Within HSE06, monoclinic HgS4Zn3 (Cm) is found to have a volume of 21 A^3/atom. GaAl2N3 (Imm2) (at 20 GPa) was studied in PET-OMat-S (machine-learned potential), where its volume equals 10 A^3/atom.